PBEsol + non-self-consistent spin-orbit coupling on rescaled r²SCAN geometries gives a freestanding [010]-oriented nanowire, 0.58 nm in diameter, of iridium monosilicide (Pnma) (longitudinal transport at 300 K, one 6-atom Ir3Si3 unit per period) (remark: not checked against measurements; its moments gain little, and may vanish with more k-points; run without spin, though it may be magnetic) a ballistic conductance of 2.61 G₀, a ballistic conductance per cross-sectional area of 0.780 ×10¹⁵ S/m², a ratio to the bulk's ballistic conductance per area of 1.15 and a ratio to the bulk's conductivity (at the same constant relaxation time) of 0.678.

PBEsol on rescaled r²SCAN geometries predicts that a free-standing 0.48 nm diameter [110] nanowire of WSi2 (I4/mmm) (6 atoms per repeat, as W2Si4, 300 K, current along the wire) (remark: not checked against measurements; partly reconstructed from the ideal cut; run without spin, though it may be magnetic) has a ballistic conductance (Fermi level shifted by -0.2 eV) of 2.28 G₀, a ballistic conductance (Fermi level shifted by -0.1 eV) of 2.00 G₀, a ballistic conductance (Fermi level shifted by +0.1 eV) of 1.12 G₀ and a ballistic conductance (Fermi level shifted by +0.2 eV) of 2.71 G₀.

RPBE on rescaled r²SCAN geometries predicts that a freestanding [100]-oriented nanowire, 0.47 nm in diameter, of gold (Fm-3m) (4 atoms/cell, 300 K, I ∥ wire axis) (remark: not checked against measurements) has a ballistic conductance (Fermi level shifted by -0.2 eV) of 2.94 G₀, a ballistic conductance (Fermi level shifted by -0.1 eV) of 2.99 G₀, a ballistic conductance (Fermi level shifted by +0.1 eV) of 3.00 G₀ and a ballistic conductance (Fermi level shifted by +0.2 eV) of 3.02 G₀.

PBEsol + non-self-consistent spin-orbit coupling on rescaled r²SCAN geometries gives a freestanding [2-1-10]-oriented nanowire, 1.21 nm in diameter, of ruthenium metal (P63/mmc) (23 atoms/cell, 300 K, I ∥ wire axis) (remark: not checked against measurements; functionals differ widely on its moments; its moments gain little, and may vanish with more k-points) a ballistic conductance (Fermi level shifted by -0.2 eV) of 19.5 G₀, a ballistic conductance (Fermi level shifted by -0.1 eV) of 19.5 G₀, a ballistic conductance (Fermi level shifted by +0.1 eV) of 21.4 G₀ and a ballistic conductance (Fermi level shifted by +0.2 eV) of 22.7 G₀.

r2SCAN gives a freestanding [110]-oriented nanowire, 0.95 nm in diameter, of tantalum monoarsenide (I41md) (longitudinal transport at 300 K, one 20-atom Ta10As10 unit per period) (remark: not checked against measurements; partly reconstructed from the ideal cut; gapped, so only thermal carriers conduct and the value is very unsure) a ballistic conductance of 1.18 G₀, a ballistic conductance per cross-sectional area of 0.128 ×10¹⁵ S/m², a ratio to the bulk's ballistic conductance per area of 2.93 and a ratio to the bulk's conductivity (at the same constant relaxation time) of 1.09.

RPBE on rescaled r²SCAN geometries gives a free-standing 0.82 nm diameter [001] nanowire of TiSi (Pnma) (18 atoms per repeat, as Ti9Si9, 300 K, current along the wire) (remark: not checked against measurements; very sensitive to the Fermi level) a ballistic conductance (Fermi level shifted by -0.2 eV) of 2.10 G₀, a ballistic conductance (Fermi level shifted by -0.1 eV) of 2.93 G₀, a ballistic conductance (Fermi level shifted by +0.1 eV) of 2.34 G₀ and a ballistic conductance (Fermi level shifted by +0.2 eV) of 3.71 G₀.

PBEsol on rescaled r²SCAN geometries gives a freestanding [110]-oriented nanowire, 0.63 nm in diameter, of niobium metal (Im-3m) (8 atoms/cell, 300 K, I ∥ wire axis) (remark: not checked against measurements; very sensitive to the Fermi level) a ballistic conductance of 3.08 G₀, a ballistic conductance per cross-sectional area of 0.783 ×10¹⁵ S/m², a ratio to the bulk's ballistic conductance per area of 0.409 and a ratio to the bulk's conductivity (at the same constant relaxation time) of 0.259.

RPBE on rescaled r²SCAN geometries gives a freestanding [110]-oriented nanowire, 1.27 nm in diameter, of molybdenum (Im-3m) (36 atoms/cell, 300 K, I ∥ wire axis) (remark: not checked against measurements; the k-mesh may miscount a channel) a ballistic conductance (Fermi level shifted by -0.2 eV) of 7.97 G₀, a ballistic conductance (Fermi level shifted by -0.1 eV) of 8.29 G₀, a ballistic conductance (Fermi level shifted by +0.1 eV) of 12.0 G₀ and a ballistic conductance (Fermi level shifted by +0.2 eV) of 10.4 G₀.

PBEsol gives a freestanding [0001]-oriented nanowire, 0.58 nm in diameter, of cobalt metal (P63/mmc) (10 atoms/cell, 300 K, I ∥ wire axis) (remark: not checked against measurements; a lower magnetic state may have been missed) a ballistic conductance (Fermi level shifted by -0.2 eV) of 4.21 G₀, a ballistic conductance (Fermi level shifted by -0.1 eV) of 5.07 G₀, a ballistic conductance (Fermi level shifted by +0.1 eV) of 5.26 G₀ and a ballistic conductance (Fermi level shifted by +0.2 eV) of 5.96 G₀.

PBEsol on rescaled r²SCAN geometries gives a freestanding [100]-oriented nanowire, 0.78 nm in diameter, of niobium monophosphide (I41md) (longitudinal transport at 300 K, one 10-atom Nb5P5 unit per period) (remark: not checked against measurements) a ballistic conductance of 3.32 G₀, a ballistic conductance per cross-sectional area of 0.545 ×10¹⁵ S/m², a ratio to the bulk's ballistic conductance per area of 8.45 and a ratio to the bulk's conductivity (at the same constant relaxation time) of 7.26.

PBEsol on rescaled r²SCAN geometries predicts that a freestanding [001]-oriented nanowire, 0.44 nm in diameter, of moly disilicide (I4/mmm) (longitudinal transport at 300 K, one 9-atom Mo3Si6 unit per period) (remark: not checked against measurements; partly reconstructed from the ideal cut) has a ballistic conductance of 1.73 G₀, a ballistic conductance per cross-sectional area of 0.877 ×10¹⁵ S/m², a ratio to the bulk's ballistic conductance per area of 6.24, a ratio to the bulk's conductivity (at the same constant relaxation time) of 4.43 and a share of the ballistic conductance in the majority spin channel of 35 %.

r2SCAN gives a freestanding [2-1-10]-oriented nanowire, 1.14 nm in diameter, of tantalum mononitride (P-6m2) (longitudinal transport at 300 K, one 28-atom Ta14N14 unit per period) (remark: not checked against measurements; magnetic here, unlike the bulk, perhaps spuriously) a ballistic conductance (Fermi level shifted by -0.2 eV) of 4.96 G₀, a ballistic conductance (Fermi level shifted by -0.1 eV) of 4.80 G₀, a ballistic conductance (Fermi level shifted by +0.1 eV) of 4.89 G₀ and a ballistic conductance (Fermi level shifted by +0.2 eV) of 4.01 G₀.

r2SCAN predicts that a free-standing 0.57 nm diameter [110] nanowire of IrAl (Pm-3m) (8 atoms per repeat, as Al4Ir4, 300 K, current along the wire) (remark: not checked against measurements) has a ballistic conductance (Fermi level shifted by -0.2 eV) of 2.12 G₀, a ballistic conductance (Fermi level shifted by -0.1 eV) of 0.691 G₀, a ballistic conductance (Fermi level shifted by +0.1 eV) of 1.03 G₀ and a ballistic conductance (Fermi level shifted by +0.2 eV) of 3.46 G₀.

RPBE on rescaled r²SCAN geometries gives a free-standing 0.61 nm diameter [111] nanowire of W (Im-3m) (5 atoms per repeat, 300 K, current along the wire) (remark: not checked against measurements) a ballistic conductance of 6.18 G₀, a ballistic conductance per cross-sectional area of 1.62 ×10¹⁵ S/m², a ratio to the bulk's ballistic conductance per area of 1.88 and a ratio to the bulk's conductivity (at the same constant relaxation time) of 1.14.

RPBE on rescaled r²SCAN geometries gives a freestanding [110]-oriented nanowire, 1.29 nm in diameter, of niobium monoarsenide (I41md) (longitudinal transport at 300 K, one 36-atom Nb18As18 unit per period) (remark: not checked against measurements; partly reconstructed from the ideal cut; the k-mesh may miscount a channel) a ballistic conductance of 5.01 G₀, a ballistic conductance per cross-sectional area of 0.294 ×10¹⁵ S/m², a ratio to the bulk's ballistic conductance per area of 4.88 and a ratio to the bulk's conductivity (at the same constant relaxation time) of 2.74.

PBEsol on rescaled r²SCAN geometries gives a freestanding [100]-oriented nanowire, 0.83 nm in diameter, of titanium mononitride (Fm-3m) (longitudinal transport at 300 K, one 24-atom Ti12N12 unit per period) (remark: not checked against measurements) a ballistic conductance of 7.97 G₀, a ballistic conductance per cross-sectional area of 1.16 ×10¹⁵ S/m², a ratio to the bulk's ballistic conductance per area of 1.03 and a ratio to the bulk's conductivity (at the same constant relaxation time) of 0.876.

PBEsol on rescaled r²SCAN geometries gives a freestanding [110]-oriented nanowire, 0.63 nm in diameter, of nickel disilicide (Fm-3m) (longitudinal transport at 300 K, one 9-atom Ni3Si6 unit per period) (remark: not checked against measurements) a ballistic conductance (Fermi level shifted by -0.2 eV) of 5.74 G₀, a ballistic conductance (Fermi level shifted by -0.1 eV) of 4.92 G₀, a ballistic conductance (Fermi level shifted by +0.1 eV) of 4.40 G₀ and a ballistic conductance (Fermi level shifted by +0.2 eV) of 4.69 G₀.

RPBE on rescaled r²SCAN geometries predicts that a freestanding [110]-oriented nanowire, 1.52 nm in diameter, of ruthenium monoaluminide (Pm-3m) (longitudinal transport at 300 K, one 58-atom Al29Ru29 unit per period) (remark: not checked against measurements; functionals differ widely on its moments; the k-mesh may miscount a channel) has a ballistic conductance (Fermi level shifted by -0.2 eV) of 13.4 G₀, a ballistic conductance (Fermi level shifted by -0.1 eV) of 13.4 G₀, a ballistic conductance (Fermi level shifted by +0.1 eV) of 11.8 G₀ and a ballistic conductance (Fermi level shifted by +0.2 eV) of 11.8 G₀.

PBEsol on rescaled r²SCAN geometries gives a free-standing 0.82 nm diameter [100] nanowire of RhAl (Pm-3m) (12 atoms per repeat, as Al6Rh6, 300 K, current along the wire) (remark: not checked against measurements) a ballistic conductance (Fermi level shifted by -0.2 eV) of 5.95 G₀, a ballistic conductance (Fermi level shifted by -0.1 eV) of 5.99 G₀, a ballistic conductance (Fermi level shifted by +0.1 eV) of 5.99 G₀ and a ballistic conductance (Fermi level shifted by +0.2 eV) of 5.64 G₀.

PBEsol + non-self-consistent spin-orbit coupling on rescaled r²SCAN geometries gives a free-standing 0.63 nm diameter [100] nanowire of ZrN (Fm-3m) (12 atoms per repeat, as Zr6N6, 300 K, current along the wire) (remark: not checked against measurements) a ballistic conductance (Fermi level shifted by -0.2 eV) of 3.11 G₀, a ballistic conductance (Fermi level shifted by -0.1 eV) of 3.81 G₀, a ballistic conductance (Fermi level shifted by +0.1 eV) of 4.06 G₀ and a ballistic conductance (Fermi level shifted by +0.2 eV) of 4.79 G₀.

PBEsol on rescaled r²SCAN geometries predicts that a freestanding [100]-oriented nanowire, 0.93 nm in diameter, of ruthenium monosilicide (Pm-3m) (longitudinal transport at 300 K, one 16-atom Ru8Si8 unit per period) (remark: not checked against measurements; functionals differ widely on its moments; its moments gain little, and may vanish with more k-points) has a ballistic conductance (Fermi level shifted by -0.2 eV) of 8.26 G₀, a ballistic conductance (Fermi level shifted by -0.1 eV) of 8.54 G₀, a ballistic conductance (Fermi level shifted by +0.1 eV) of 5.64 G₀ and a ballistic conductance (Fermi level shifted by +0.2 eV) of 6.00 G₀.

RPBE on rescaled r²SCAN geometries predicts that a free-standing 1.16 nm diameter [10-10] nanowire of Os (P63/mmc) (36 atoms per repeat, 300 K, current along the wire) (remark: not checked against measurements; functionals differ widely on its moments) has a ballistic conductance of 8.77 G₀, a ballistic conductance per cross-sectional area of 0.627 ×10¹⁵ S/m², a ratio to the bulk's ballistic conductance per area of 0.561, a ratio to the bulk's conductivity (at the same constant relaxation time) of 0.156 and a share of the ballistic conductance in the majority spin channel of 53 %.

RPBE on rescaled r²SCAN geometries predicts that a free-standing 1.21 nm diameter [100] nanowire of TiSi2 (Fddd) (with a the shortest axis and c the longest, 39 atoms per repeat, as Ti13Si26, 300 K, current along the wire) (remark: not checked against measurements; partly reconstructed from the ideal cut) has a ballistic conductance (Fermi level shifted by -0.2 eV) of 6.08 G₀, a ballistic conductance (Fermi level shifted by -0.1 eV) of 6.25 G₀, a ballistic conductance (Fermi level shifted by +0.1 eV) of 4.69 G₀ and a ballistic conductance (Fermi level shifted by +0.2 eV) of 4.96 G₀.

RPBE on rescaled r²SCAN geometries predicts that a freestanding [100]-oriented nanowire, 0.55 nm in diameter, of PtAl (P213) (longitudinal transport at 300 K, one 8-atom Al4Pt4 unit per period) (remark: not checked against measurements; partly reconstructed from the ideal cut) has a ballistic conductance (Fermi level shifted by -0.2 eV) of 4.54 G₀, a ballistic conductance (Fermi level shifted by -0.1 eV) of 4.92 G₀, a ballistic conductance (Fermi level shifted by +0.1 eV) of 4.56 G₀ and a ballistic conductance (Fermi level shifted by +0.2 eV) of 4.29 G₀.